Calculated properties

transition-state theory on rev-vdW-DF2//r²SCAN+rVV10 run on a-SiO₂ with an OH site density of 4.1 sites/nm², reaction O-H* + HfCp(NMe2)3 → O-Hf(C5H5)(NMe2)2* + HNMe2 (HfCp(NMe2)3 = (cyclopentadienyl)tris(dimethylamido)hafnium) at a full inhibitor layer of butyltrihydroxysilane (bound by Si(nBu)(OH)3 + H* → SiC4H11O2* + H2O; 2.8 per nm²), supercell area 1.45 nm², p_gas = 10 Pa (remark: not checked against measurements; an unconfirmed saddle; one patch of a glass that a learned potential made; the slab has a lower form; with estimated vibrations) finished: log10 of the rate constant of the reaction from the adsorbed state in s⁻¹ (250 °C) = -3.9
HSE06 run on monoclinic HfO₂ [#14], Al_Hf, charge +1, spin 1, about C1 symmetry, nucleus: O with 3 Hf at 2.05 to 2.15 Å, 4.65 Å from the atom with the most spin (remark: a lower, rearranged state exists; the sign means little, as η is near 1) finished: quadrupole coupling eQVzz/h of ¹⁷O = -0.79 MHz, field-gradient asymmetry η = 0.92
optB88-vdW//rev-vdW-DF2 run on BOC(CH₃)(CHC(CH₃)(O))* → acac* + B* on the Rh(211) surface, acac: acetylacetonate (remark: not checked against measurements) finished: reaction energy (each species adsorbed separately) = 0.45 eV
HSE06-D3(BJ)//r²SCAN+rVV10 run on Si(100)-(2×1), with one H on each dimer atom, reaction PH2(tBu) → PH(tBu)* + H* (opening one of the surface's Si-Si bonds; PH2(tBu) = (tert-butyl)phosphine), 1.18 nm² cell (remark: not checked against measurements) finished: reaction energy (from the separated reactants to the adsorbed products) = -0.63 eV
HISS run on an O vacancy holding two H in amorphous In-Zn oxide (In:Zn = 1:5) (remark: a learned potential made the glass; not checked against measurements; a larger cell would probably lower r2SCAN's barrier at most sites) finished: standard deviation over sites of the lowest single-hop barrier (charge 0, from two H on metals to one H on metal and a hydroxyl) = 0.41 eV
LAK on r²SCAN geometries run on amorphous In-Zn oxide (In:Zn = 1:1), In atom (with a share of the trapped electrons; neighbours O at 2.04, 2.42 and 2.43 Å; H at 2.35 Å; nearest metal In at 2.82 Å; 2.22 Å from the defect) at an O vacancy holding one H (charge -1; as H on metal; the missing O was bonded to 1 In and 3 Zn; nearest metals Zn at 1.8 Å, Zn at 2.1 Å, In at 2.2 Å, Zn at 2.4 Å and Zn at 3.3 Å) (remark: such values missed their lab check, which had only other elements; a learned potential made the glass; it may ionize in a larger cell; metals trap two of the electrons, and in HSE06 such forms are almost never as stable as charge +1) finished: quadrupole coupling C_Q of ¹¹⁵In = -533 MHz, field-gradient asymmetry η = 0.44
HSE06-D3(BJ)//r²SCAN+rVV10 run on amorphous InGaZnO₄ with a surface OH concentration of 6.9 × 10¹⁴ cm⁻², etch step *Zn + *OH + HI(g) → *Zn-I + H2O(g) (HI turning OH into H2O, with its I going to Zn), 1.16 nm² surface cell (remark: not checked against measurements; one patch of a glass that a learned potential made; the surface is metastable, as it has a lower form) finished: adsorption energy before reaction (negative if bound) = -0.54 eV, reaction energy (from the separated reactants to the separated products) = -1.25 eV, reaction energy (from the separated reactants to the adsorbed products, before desorption) = -1.39 eV, desorption energy of the gaseous product = 0.15 eV
rev-vdW-DF2 run on MoF₅* + SiCl₃* → MoF₄* + SiCl₃F* on tetragonal MoSi₂(112) (Si termination) (remark: this method puts whole depositions too far uphill) finished: reaction energy (each species adsorbed separately) = 0.25 eV
PBE0-D3(BJ)//ωB97X-D3(BJ) run on the gas-phase dissociative electron attachment e⁻ + Ir(OMe) → Ir + OCH3⁻ (remark: not checked against measurements) finished: thermochemical threshold energy at 0 K = 1.29 eV
optB88-vdW//rev-vdW-DF2 run on RhI₃ adsorbed on Si-terminated MnP-type RhSi(011) (axes b < a < c) (remark: the same calculation in rev-vdW-DF2 missed its lab check on binding energies) finished: harmonic free energy of adsorption at 10 Pa (200 °C) = -3.59 eV, harmonic free energy of adsorption at 10 Pa (300 °C) = -3.30 eV, harmonic free energy of adsorption at 10 Pa (400 °C) = -3.01 eV
r²SCAN+rVV10 run on atomic Cl adsorbed on fluorinated bixbyite In2O3(111), with 3.4 bridging F per nm², 0.56/nm² coverage (remark: the gap nearly closes, so it's sensitive to the cell and method) finished: shortest bond from adsorbate Cl to surface In = 2.79 Å
r²SCAN ΔSCF on r²SCAN+rVV10 geometries run on (2×2)-O_fcc/Ir(111) at θ_O = 0.25, O atom (in C3H5O; bonded to C, and to Ir of the surface) of reacted EtCOOH (split into C3H5O (on Ir and O) and OH (on Ir)), adsorption density 0.98 nm⁻² (remark: not checked against measurements; other products may be lower) finished: core-level O 1s binding-energy shift (relative to O bonded to C in gaseous EtCOOH, after adding the adsorbate-free surface's work function) = -1.25 eV, initial-state part of the O 1s shift (relative to O bonded to C in gaseous EtCOOH, after adding the adsorbate-free surface's work function) = 2.08 eV, final-state (screening) part of the O 1s shift (relative to O bonded to C in gaseous EtCOOH, after adding the adsorbate-free surface's work function) = -3.33 eV
ωB97M-V//r²SCAN+rVV10 run on hydroxylated ZrO₂(1̄11) in the monoclinic phase, with 4.5 bridging OH/nm², reaction O-H* + SiMe2(NMe2)2 → O-SiMe2(NMe2)* + HNMe2 (SiMe2(NMe2)2 = bis(dimethylamino)dimethylsilane), 1.33 nm² supercell (remark: r2SCAN+rVV10 missed its lab check on barriers; includes a rearrangement of the surface) finished: activation barrier (from the adsorbed state) = 1.16 eV
HSE06 run on substitutional Sn on the Si site in freestanding WSi₂N₄ monolayer (remark: such sites, shapes and spins missed their lab check) finished: net spin moment (charge 0) = 0.0 μB, distance from the Sn atom to its nearest neighbour, N (charge 0) = 1.98 Å, Bader charge of the Sn atom (charge 0) = 2.17 e, net spin moment (charge -1) = 1 μB, distance from the Sn atom to its nearest neighbour, N (charge -1) = 2.18 Å, Bader charge of the Sn atom (charge -1) = 1.27 e
RPBE//rev-vdW-DF2 run on conversion of one Ru(CH₂CHCHCH₂)(CO)₃(g) with 11 H₂O(g) to Ru(s), releasing 7 CO₂(g) and 14 H₂(g) (remark: this method missed its lab check, putting depositions too far uphill) finished: electronic reaction energy = 3.35 eV, reaction free energy with each gas at 1 bar (200 °C) = -3.46 eV, reaction free energy with each gas at 1 bar (300 °C) = -4.37 eV, reaction free energy with each gas at 1 bar (400 °C) = -5.31 eV
rev-vdW-DF2 run on CH₃CH₂CH(a) → CH₃CH₂C(a) + H(a) on the Co(0001) facet (remark: not checked against measurements) finished: reaction energy (each species adsorbed separately) = -0.59 eV
r²SCAN run on amorphous In-Ga oxide (In:Ga = 1:2), O atom (bonded to 3 In and 1 Ga; to 2 In and 1 Ga without the defect; 2.74 Å from the defect) at an O vacancy (charge +2; the missing O was bonded to 4 In; nearest metals In at 2.0 Å, In at 2.2 Å, In at 2.5 Å, Ga at 3.2 Å and In at 3.5 Å) (remark: such values missed their lab check; a learned potential made the glass; includes a lasting rearrangement of the glass) finished: quadrupole coupling C_Q of ¹⁷O = 6.16 MHz, field-gradient asymmetry η = 0.17
HSE06 on r²SCAN geometries run on ZnSe [F-43m], perfect 60° dislocation, Burgers vector 1/2⟨110⟩, line along ⟨110⟩, glide plane (111), core structure: glide set, with a 5/7 ring and a single period, dipole array with cores 20 Å apart (remark: not checked against measurements) finished: line energy (core and elastic parts, mean of the Se and Zn cores) = 0.924 eV/Å
r²SCAN+rVV10//rev-vdW-DF2 run on SiI₂CH₂CHCH₂* → CH₂CHCH₂* + SiI₂* step on the Ni-terminated (100) facet of δ-Ni₂Si, indexed with b < a < c (remark: not checked against measurements; a bond is so stretched that an adsorbate may be little more than its pieces) finished: reaction energy (each species adsorbed separately) = 0.38 eV
ωB97X-D3(BJ) run on gaseous RhCl(CO)2⁻, doublet, anion of: dicarbonylchlororhodium finished: Rh-Cl distance = 2.392 Å, Rh-C distance (center to ligand) = 1.844 Å, C-Rh-C angle = 93 degrees, smallest C-Rh-Cl angle = 129 degrees, largest C-Rh-Cl angle = 139 degrees
r²SCAN run on wurtzite ZnO [#186], P_O, charge state -1 finished: on-site force constant of P (softest direction) = 16.2 eV/Å², on-site force constant of P (intermediate direction) = 16.6 eV/Å², on-site force constant of P (stiffest direction) = 16.6 eV/Å²
r²SCAN run on Cu [Fm-3m], W-P pair (W on Cu's site and P on Cu's site), 108-site supercell, 2.44 Å apart, on lattice sites 2.53 Å apart, sharing 4 host neighbours (remark: this method missed its lab check on indium's pairs in Cu and Ag) finished: binding energy (positive if they attract) = 0.377 eV
HSE06 on r²SCAN geometries run on a-InGaO (In:Ga = 1:1), O atom (bonded to 3 In; to 3 In and 1 Ga without the defect; 3.45 Å from the defect) at an O vacancy holding one H (charge -1; as H on metal; the missing O was bonded to 4 In; nearest metals In at 2.1 Å, In at 2.3 Å, In at 2.3 Å, In at 2.6 Å and Ga at 3.1 Å) (remark: such values missed their lab check; a learned potential made the glass; it may ionize in a larger cell; metals trap two of the electrons, and in HSE06 such forms are almost never as stable as charge +1) finished: quadrupole coupling C_Q of ¹⁷O = 2.60 MHz
HISS + one-dimensional multiphonon theory with HSE06 coupling run on 4H-SiC, Irᵢ, total magnetic moment 1 μB for q = +2 and 0 μB for q = +1, metastable configuration at q = +1 (remark: one charge is never the lowest (negative U); a lower electronic state was found; such values missed their lab check badly, and real capture can be far faster) finished: direct multiphonon capture cross-section at 300 K (hole capture at charge +1) = 2.4e-22 cm²
PBE0-D3(BJ) run on gaseous HfCl2(NH2)2 finished: Hf-Cl distance (centre to ligand) = 2.343 Å, Hf-N distance (centre to ligand) = 1.999 Å, intrinsic atomic orbital charge on the central Hf = 1.37 e, Bader charge on the central Hf = 2.48 e
ωB97M-V//ωB97X-D3(BJ) run on gaseous Rh(OAc)2, name: bis(acetato)rhodium (remark: not checked against measurements; a ground state's spin is unsure) finished: adiabatic ionization energy = 8.67 eV
scalar-relativistic PBE0 run on an isolated pair of neutral B and Sn atoms, lowest electronic state found, relative to the separate atoms (remark: not checked against measurements) finished: interaction energy (1.5 Å apart) = 3.896 eV, interaction energy (1.6 Å apart) = 1.520 eV, interaction energy (1.8 Å apart) = -1.334 eV, interaction energy (2 Å apart) = -2.546 eV
harmonic transition-state theory on optB88-vdW//rev-vdW-DF2 run on the reaction cyclo[CH2CH2CH2CHCHCH]* → chd* + H* on Si-terminated C49-TiSi2(021) (axes a < c < b), chd: 1,3-cyclohexadiene (remark: the same calculation in rev-vdW-DF2 missed its lab check on barriers; the surface itself rearranges) finished: log10 of the forward rate constant in s⁻¹ (200 °C) = 3.5, log10 of the forward rate constant in s⁻¹ (300 °C) = 5.4, log10 of the forward rate constant in s⁻¹ (400 °C) = 6.7
optB88-vdW//rev-vdW-DF2 run on atomic Sc adsorbed on Sc/Si-terminated ScSi(010) (axes c < a < b) (remark: the same calculation in rev-vdW-DF2 missed its lab check; the program warned about an electronic state) finished: formation energy (against Sc(s)) = 1.35 eV
RPBE//r²SCAN+rVV10 run on fivefold site of ScF₃(100), reaction Sc* + 3 F* + 3 H(Me2amd)(g) → Sc vacancy + Sc(Me2amd)3(g) + 3 HF(g) (Me2amd = N,N'-dimethylacetamidinate) at a top Sc atom (originally bonded to 5 F), 1.62 nm² surface cell (remark: r2SCAN+rVV10 missed its lab check on which materials etch; the vacancy's form may be peculiar to r2SCAN+rVV10) finished: overall reaction energy per atom removed = 6.46 eV
DD-PBE0 on HSE06 geometries run on C [Fd-3m], O on C's site next to a vacancy of C, charge 0, spin 1, about C3v symmetry (remark: such values missed their lab check; not corrected for spin contamination) finished: zero-field splitting D (spin-spin part only) = 3384 MHz, size of the zero-field splitting E (spin-spin part only) = 0.00 MHz
LAK run on V_O defect in the TaN(001)–a-HfO₂–TaN(001) sandwich, interface 2, a-HfO₂ side, 3.7 Å from the electrode's surface plane, site bonded to 3 Hf, 8.0×10¹³ /cm² (remark: one site in one model) finished: number of Bader electrons that the electrode gains from the defect = 0.00